Formula & Symmetry & Functional & Remark & d14 (SHG) [pm/V] & d31 (SHG) [pm/V] \\
\hline
Ag1 In1 Se4 Sn1 & #82 & r2SCAN & signs depend on the cell's orientation & 65.0 & -35.1 \\